Co1 Nb1 Zr1 in Fddd, orthorhombic | r2SCAN | reflectance dip wavelength 420 nm | reflectivity at the dip wavelength 55 %
N6 Nb1 Y5 in C2/m, monoclinic | r2SCAN | reflectance dip wavelength 570 nm | reflectivity at the dip wavelength 10 %
SrNi2Ge in P63/mmc | r2SCAN | reflectance dip wavelength 560 nm | reflectivity at the dip wavelength 42 %
In1 Rh1 Sn1 in F-43m, cubic | r2SCAN | reflectance dip wavelength 630 nm | reflectivity at the dip wavelength 40 %